According to HSE06 on r2SCAN geometries, an H atom (of a hydroxyl; nearest O at 0.976 and 1.93 Å; its O has Zn at 2.00 Å (which has 4 O), In at 2.17 Å (3 O)) at interstitial H (charge -1; as a hydroxyl; nearest metals In at 2.6 Å, Zn at 2.6 Å, Ga at 2.7 Å, Ga at 2.8 Å and In at 3.0 Å) in amorphous InGaZnO4 (remark: such values missed their lab check, which had only other elements; a learned potential made the glass; metals trap two of the electrons, and in HSE06 such forms are almost never as stable as charge +1; includes a lasting rearrangement of the glass) has an electric quadrupole coupling constant C_Q of the ²H nucleus of 0.261 MHz and a ηQ of 0.08.